With HSE06, we obtain for SnBrF (Pnma) a calculated smallest direct gap of 3.76 eV.
With an optimally tuned hybrid (PBE-based), we obtain for Cd3Se2Br2 (P-4m2) a tuned short-range exact-exchange admixture of 46.0 % and a Wannier spread Ω of the orbital used for tuning of 1.73 Å².
With r2SCAN, we obtain for CaCu₂S₂ (P3̄m1, trigonal) an atomic volume of 17.1 Å3/atom.
Calculations on CCl₂Hf₂In₃ (P3̄m1, trigonal) with r²SCAN+rVV10 yield a heat of formation of -1.05 eV/atom.
With r2SCAN, we obtain for Ga₃Tm₂Zn (P3m1, trigonal) a heat of formation of -0.66 eV/atom.
With HSE06, we obtain for O₆PbSi₂ (C2, monoclinic) a calculated smallest direct gap of 3.72 eV and a calculated band-gap energy (incl. SOC) of 3.54 eV.
With r²SCAN+rVV10, we obtain for cubic Cl₃CsSr a heat of formation of -2.68 eV/atom.
Calculations on BaNbO₆Sb (Pc, monoclinic) with r2SCAN (remark: without LO-TO splitting) yield a top zone-centre optical mode of 805 cm-1.